Calculated properties

NaLi2AsSe4 [No. 121]
functional: r2SCAN+rVV10
Vzz(Se): 51.7 ×10²¹ V/m²
EFG asymmetry parameter η at the Se site: 0.01

LaRu2P2 [No. 139]
functional: r2SCAN meta-GGA
Vzz(La): -5.17 ×10²¹ V/m²
EFG asymmetry parameter η at the La site: 0.00
magnitude of e²qQ/h at the La site: 25.7 MHz
highest La NQR frequency: 5.52 MHz
Vzz(Ru): 3.54 ×10²¹ V/m²
EFG asymmetry parameter η at the Ru site: 0.00